DFT results

When wz-ZnO with a cation-site Cd concentration of 8.33% ((0001) film, in-plane biaxial strain 0%, a single quasi-random Zn44Cd4O48 configuration) is calculated with r2SCAN+rVV10, the mean net Bader charge of Zn is 1.29 e, the mean net Bader charge of Cd is 1.21 e and the mean net Bader charge of O is -1.28 e.